Computed values

* BaNi2P2O8 [R-3, #148]: PBEsol+DMFT (remark: not the ground state) largest persistent d-electron local moment in the paramagnet 1.872 μ_B, maximum instantaneous local moment of a d shell 1.906 μ_B
* full-Heusler MnFe2Si, Zn_Mn, 1 in 8: PBEsol energy of substitution 0.3 eV
* YSc3In2N6 [P-3m1, #164], Pb_In, 1 in 8: r2SCAN energy of substitution 2.9 eV
* Nb5Si3 [Fmmm], Ir substituting for Si (10-fold site), 1 in 12: PBEsol density of states N(E) averaged over approximately EF ± 0.4 eV 0.472 states/eV per atom
* Ag3Pt2Cu3 [C2/m, #12]: PET-OMat-S (machine-learned potential) transverse elastic wave velocity in the polycrystal 1.831 km/s, Debye temperature from elastic constants 248.4 K
* RhNi3(111) surface [Pm-3m, #221], 8.2 Å film: LDA total magnetic moment per atom 0.6 μB/atom
* CdTiO3 [Pmc2_1, #26], neutral V_Ti, 40-atom cell: DSH calculated highest occupied to lowest unoccupied eigenvalue gap 1.059 eV, cell spin magnetic moment 4 μ_B, largest single-site spin moment (m_max) 0.853 μ_B
* MnCo2Ge [Fm-3m], Ni substituting for Mn, 1 in 8: PBEsol+DMFT largest persistent d-electron local moment in the paramagnet 3.411 μ_B, maximum instantaneous local moment of a d shell 3.590 μ_B
* Au4GeBi2 [P2_1/m, #11], neutral V_Bi (next to 6 Au and 1 Ge), 28-atom cell: HISS density of states N(E) averaged over approximately EF ± 0.4 eV 0.333 states/eV per atom
* Ag4Al3 [Immm, #71], neutral V_Ag (next to 6 Ag and 6 Al), 35-atom cell: PBEsol density of states N(E) averaged over approximately EF ± 0.4 eV 0.294 states/eV per atom
* TaAu5 [C2/m, #12]: HSE06 calculated energy gap 0.0 eV
* PdTeSe(010) surface [P2_1/m, #11], 9.8 Å film: r2SCAN work function φ 4.7 eV
* AgPSe [Pnma], (100) surface, 12.3 Å film: r2SCAN+SOC density of states N(E) averaged over approximately EF ± 0.2 eV 0.143 states/eV per atom
* Ni5AgIn9 [P31m, #157]: MACE-MPA-0 (machine-learned potential) formation energy -0.1 eV/atom
* LaPdGe2Si [I4mm, #107]: r2SCAN density of states N(E) averaged over approximately EF ± 0.2 eV 0.243 states/eV per atom
* Ti7Al6 [R-3m, #166], neutral V_Ti (16-fold site), 52-atom cell, Ti-rich: PBEsol defect formation enthalpy ΔHf 2.8 eV
* Rb2LiRhH6(11-20) surface [P-3m1, #164], 5.9 Å film: PBEsol ionization energy 4.1 eV
* Rh3Cu [I4/mmm, #139], neutral Cu_Rh (site 1 of 2), 32-atom cell, Cu-rich: r2SCAN+SOC defect formation enthalpy ΔHf 0.5 eV
* Hf2Ti3Nb3C4 [P3m1, #156], P_C (site 3 of 4), 1 in 16: PBEsol energy of substitution 1.0 eV
* Sr2Fe2OSe2F2 [I4/mmm], (100) surface, 4.0 Å film: PBEsol electron affinity χ 4.2 eV
* MnNiSeS3 [Cm]: PBEsol+DMFT largest persistent d-electron local moment in the paramagnet 2.677 μ_B, maximum instantaneous local moment of a d shell 3.014 μ_B
* YFe4P12 [Im-3], Se substituting for P, 8.33% Se: HSE06 (remark: doubtful: the average over energy may be far from the value at the Fermi level itself, and can even change the other way) density of states N(E) averaged over approximately EF ± 0.4 eV 0.043 states/eV per atom
* ScMnPb [P4/nmm, #129]: r2SCAN total magnetic moment per atom 1.3 μB/atom
* CsRhS2 [C2/m]: PBEsol cell volume per atom 22 Å³ per atom
* KZrTe2, (11-20) thin film, about 8 Å thick (on the ordered crystal's own axes), with Na for the outermost K: HSEsol density of states N(E) averaged over approximately EF ± 0.2 eV 0.419 states/eV per atom
* Ge2Si [Cm, #8]: GFN1-xTB (tight binding) calculated largest Eg near the Fermi energy 0.243 eV, calculated highest occupied to lowest unoccupied eigenvalue gap 0.243 eV
* Ru4NiAl5(110) surface [P4/mmm, #123], 8.4 Å film: HSE06 work function φ 4.9 eV
* HfNbSeTe3 [Pm, #6], neutral Nb_Te (site 2 of 3), 24-atom cell, from the pure elements: vdW-DF-cx (remark: doubtful: it includes the strain energy of another functional's geometry) defect formation enthalpy ΔHf 3.4 eV
* Pb2SeTe(100) surface [Pmn2_1, #31], 6.8 Å film: TM electron affinity χ 4.0 eV
* GeSiN2O [Pc, #7], F_O (next to 1 Ge and 1 Si), 1 in 8: SevenNet-0+D3(BJ) (machine-learned potential) energy of substitution 0.2 eV
* LaTiNi2Ge2(11-20) surface [P-3m1, #164], 8.2 Å film: TASK density of states N(E) averaged over approximately EF ± 0.2 eV 0.746 states/eV per atom
* Rb2AgBiCl6(100) surface [I4/m, #87], 11.0 Å film: PET-OMAD-S (machine-learned potential) specific surface energy 0.2 J/m2